compound, space group, theory, result
ZnAs2O4, "P21/c, monoclinic", r2SCAN+rVV10, hole effective mass at 2° from the a* axis 2.4 m0; effective mass of holes at 2° to the c-axis 4.0 m0; hole effective mass along the b axis 5.7 m0
ZrSc2K2Te6, "C2/m, monoclinic", r2SCAN+rVV10 shifted to the HSE06 gap, "computed excess of the optical onset over the energy gap 0.55 eV; E_onset (direct absorption, α = 10/μm) 1.65 eV; α at 589 nm (direct transitions only) 17 per μm; ideal solar cell efficiency for a 0.5 μm thick absorber with direct absorption only 17.5 %"